| formula | system | functional | remark | result |
|---|---|---|---|---|
| an adlayer of C2H5 on Al/Co-terminated CoAl(110) | 0.91 nm² cell | r2SCAN+rVV10//rev-vdW-DF2 | not checked against measurements; the slab's lower magnetic state isn't used | adsorbate formation energy averaged over the layer, 7.7 nm⁻², with chemical potentials set by CH₄(g) and H₂(g) 1.51 eV; adsorbate formation energy averaged over the layer, 8.8 nm⁻², with chemical potentials set by CH₄(g) and H₂(g) 1.80 eV |
| an adlayer of SiF on Ru/Si-terminated CsCl-type RuSi(110) | 0.97 nm² cell | r2SCAN+rVV10//rev-vdW-DF2 | not checked against measurements; the surface itself rearranges | average formation energy per adsorbate at a coverage of 9.3 nm⁻², relative to gas-phase HF, SiH₄ and H₂ -1.66 eV; average formation energy per adsorbate at a coverage of 10.3 nm⁻², relative to gas-phase HF, SiH₄ and H₂ -1.59 eV; average formation energy per adsorbate at a coverage of 12.3 nm⁻², relative to gas-phase HF, SiH₄ and H₂ -1.40 eV |
| an adlayer of atomic I on N/Ti-terminated TiN(100) | 1.07 nm² cell | r2SCAN+rVV10//rev-vdW-DF2 | not checked against measurements | E_f per adsorbate at 0.9 nm⁻² (average, referenced to I2(g)) -2.19 eV; E_f per adsorbate at 1.9 nm⁻² (average, referenced to I2(g)) -2.06 eV; E_f per adsorbate at 2.8 nm⁻² (average, referenced to I2(g)) -1.97 eV; E_f per adsorbate at 3.7 nm⁻² (average, referenced to I2(g)) -1.90 eV; E_f per adsorbate at 4.7 nm⁻² (average, referenced to I2(g)) -1.80 eV; E_f per adsorbate at 5.6 nm⁻² (average, referenced to I2(g)) -1.74 eV |
| an adlayer of CN on Si-terminated NbSi2(10-12) | 1.53 nm² cell | RPBE//rev-vdW-DF2 | not checked against measurements; lies above a mixture of thinner and denser layers in rev-vdW-DF2 | average formation energy per adsorbate at a coverage of 7.8 nm⁻², relative to gas-phase CH₄, NH₃ and H₂ 2.97 eV |
| Si-terminated MnP-type RhSi(011) with an adlayer of SiCl (axes b < a < c) | 1.58 nm² surface supercell | RPBE//rev-vdW-DF2 | not checked against measurements; at best metastable in rev-vdW-DF2; lies above a mixture of thinner and denser layers in rev-vdW-DF2 | average formation energy per adsorbate at a coverage of 8.2 nm⁻², relative to gas-phase SiH₄, HCl and H₂ -0.80 eV; average formation energy per adsorbate at a coverage of 8.8 nm⁻², relative to gas-phase SiH₄, HCl and H₂ -0.70 eV |
| adlayer of ZrCp on Si-terminated ZrSi2(021) (axes c < a < b) | 1.53 nm² surface supercell | RPBE//rev-vdW-DF2 | not checked against measurements; at best metastable in rev-vdW-DF2; a forced packing, past saturation | mean formation energy per adsorbate at 6.6 per nm², against Zr(s), CH₄(g) and H₂(g) 6.95 eV |
| (001) facet of θ-CuAl₂, Al-terminated, with adsorbed C₂H₅ | 1.46 nm² surface supercell | r2SCAN+rVV10//rev-vdW-DF2 | not checked against measurements; the surface itself rearranges | adsorbate formation energy averaged over the layer, 4.1 nm⁻², with chemical potentials set by CH₄(g) and H₂(g) 0.96 eV; adsorbate formation energy averaged over the layer, 4.8 nm⁻², with chemical potentials set by CH₄(g) and H₂(g) 0.95 eV; adsorbate formation energy averaged over the layer, 5.5 nm⁻², with chemical potentials set by CH₄(g) and H₂(g) 0.99 eV; adsorbate formation energy averaged over the layer, 6.2 nm⁻², with chemical potentials set by CH₄(g) and H₂(g) 1.11 eV; adsorbate formation energy averaged over the layer, 8.2 nm⁻², with chemical potentials set by CH₄(g) and H₂(g) 1.38 eV; adsorbate formation energy averaged over the layer, 8.9 nm⁻², with chemical potentials set by CH₄(g) and H₂(g) 1.54 eV |
| CH-covered Si/Ti-terminated Ti₅Si₃(0001) | 1.44 nm² surface supercell | RPBE//rev-vdW-DF2 | not checked against measurements; the program warned about an electronic state | adsorbate formation energy averaged over the layer, 0.7 nm⁻², with chemical potentials set by CH₄(g) and H₂(g) 0.77 eV |
| an adlayer of EtCp on Co/Si-terminated CoSi2(110) | 1.62 nm² cell | RPBE//rev-vdW-DF2 | not checked against measurements | adsorbate formation energy averaged over the layer, 0.6 nm⁻², with chemical potentials set by CH₄(g) and H₂(g) 8.22 eV; adsorbate formation energy averaged over the layer, 1.2 nm⁻², with chemical potentials set by CH₄(g) and H₂(g) 8.38 eV; adsorbate formation energy averaged over the layer, 1.9 nm⁻², with chemical potentials set by CH₄(g) and H₂(g) 8.63 eV; adsorbate formation energy averaged over the layer, 2.5 nm⁻², with chemical potentials set by CH₄(g) and H₂(g) 8.75 eV; adsorbate formation energy averaged over the layer, 3.1 nm⁻², with chemical potentials set by CH₄(g) and H₂(g) 9.00 eV; adsorbate formation energy averaged over the layer, 4.9 nm⁻², with chemical potentials set by CH₄(g) and H₂(g) 9.37 eV |
| adlayer of NiCp on Ni(111) | 0.85 nm² surface supercell | optB88-vdW//rev-vdW-DF2 | not checked against measurements | mean formation energy per adsorbate at 1.2 per nm², against Ni(s), CH₄(g) and H₂(g) 5.14 eV; mean formation energy per adsorbate at 2.4 per nm², against Ni(s), CH₄(g) and H₂(g) 5.20 eV; mean formation energy per adsorbate at 3.5 per nm², against Ni(s), CH₄(g) and H₂(g) 5.20 eV; mean formation energy per adsorbate at 4.7 per nm², against Ni(s), CH₄(g) and H₂(g) 5.54 eV |
| adlayer of ScCp on Sc/Si-terminated ScSi(010) (axes c < a < b) | 1.6 nm² surface supercell | r2SCAN+rVV10//rev-vdW-DF2 | not checked against measurements; lies above a mixture of thinner and denser layers in rev-vdW-DF2; may be too high, as it was run without spin | mean formation energy per adsorbate at 1.3 per nm², against Sc(s), CH₄(g) and H₂(g) 4.70 eV |
| SiH/Mo(111) | 1.2 nm² surface supercell | r2SCAN+rVV10//rev-vdW-DF2 | lies above a mixture of thinner and denser layers in rev-vdW-DF2 | adsorbate formation energy averaged over the layer, 3.3 nm⁻², with chemical potentials set by SiH₄(g) and H₂(g) -2.43 eV |
| O adlayer on the Al-terminated Al₃Ta(110) surface | 1.4 nm² surface supercell | optB88-vdW//rev-vdW-DF2 | not checked against measurements; the surface itself rearranges; at best metastable in rev-vdW-DF2; lies above a mixture of thinner and denser layers in rev-vdW-DF2; may be far too high, as forms that rebuild the surface were set aside | E_f per adsorbate at 18.6 nm⁻² (average, referenced to O₂(g)) -4.34 eV; E_f per adsorbate at 19.4 nm⁻² (average, referenced to O₂(g)) -4.33 eV |
| an adlayer of CH2CHCH2 on Ni-terminated δ-Ni2Si(100) (axes b < a < c) | 1.05 nm² cell | r2SCAN+rVV10//rev-vdW-DF2 | not checked against measurements | adsorbate formation energy averaged over the layer, 1.0 nm⁻², with chemical potentials set by CH₄(g) and H₂(g) 2.17 eV; adsorbate formation energy averaged over the layer, 1.9 nm⁻², with chemical potentials set by CH₄(g) and H₂(g) 2.16 eV; adsorbate formation energy averaged over the layer, 2.9 nm⁻², with chemical potentials set by CH₄(g) and H₂(g) 2.19 eV; adsorbate formation energy averaged over the layer, 3.8 nm⁻², with chemical potentials set by CH₄(g) and H₂(g) 2.31 eV; adsorbate formation energy averaged over the layer, 4.8 nm⁻², with chemical potentials set by CH₄(g) and H₂(g) 2.65 eV; adsorbate formation energy averaged over the layer, 5.7 nm⁻², with chemical potentials set by CH₄(g) and H₂(g) 2.97 eV |
| adsorbed NH₂ layer on Si-terminated h-MoSi₂(101̄1) | 1.07 nm² surface supercell | r2SCAN+rVV10//rev-vdW-DF2 | not checked against measurements | adsorbate formation energy averaged over the layer, 0.9 nm⁻², with chemical potentials set by NH₃(g) and H₂(g) -1.40 eV; adsorbate formation energy averaged over the layer, 3.7 nm⁻², with chemical potentials set by NH₃(g) and H₂(g) -1.12 eV |
| an adlayer of iPr-amd on Co/Si-terminated CoSi(100) | 1.56 nm² cell, iPr-amd: N,N'-diisopropylacetamidinate | rev-vdW-DF2 | not checked against measurements; a forced packing, past saturation | average formation energy per adsorbate at a coverage of 2.6 nm⁻², relative to gas-phase CH₄, NH₃ and H₂ 6.21 eV |